Simulation summary

CsBeBrCl2 (Cc), +1.2% uniaxial strain along [100] by r²SCAN -> lowest Γ-point phonon frequency excluding acoustic modes (imaginary reported as negative) 33.92 1/cm, average ε_∞ 2.539, n_avg (long-wavelength limit, mean over directions) 1.593
SrFe2PAs (I4mm) by r²SCAN -> enthalpy of formation -0.6 eV atom⁻¹
Au2GeSSe2 (Cmc2_1) by GW (G0W0 from r2SCAN) -> calculated VBM–CBM gap 1.8 eV
Y2SbTe (R3m) by PET-MAD-S 1.6 (machine-learned potential) -> enthalpy of formation -1.5 eV atom⁻¹